Within r2SCAN, Nb4Ru2NiAl9 (No. 99) is found to have a bulk modulus of 157 GPa. Within PBEsol, Ni3IrPt4 (No. 139) is found to have a volume of 13.3 Å³/atom.